DFT results

## amorphous indium-zinc oxide (1:3 In:Zn), O atom (neighbours Zn at 1.99 Å (which has 4 O), Zn at 2.01 Å (4 O), Zn at 2.03 Å (3 O), Zn at 2.04 Å (4 O); 3.33 Å from the defect) at an O vacancy holding two H (charge 0; as two H on metals; the missing O was bonded to 2 In and 2 Zn; nearest metals Zn at 1.9 Å, Zn at 2.3 Å, In at 2.4 Å, In at 2.6 Å and Zn at 2.7 Å)
HSE06 ΔSCF on r²SCAN geometries results
remark: not checked against measurements; a learned potential made the glass; includes a lasting rearrangement of the glass
core-electron binding energy shift ΔCEBE of O 1s from the O mean in the defect-free film: 0.07 eV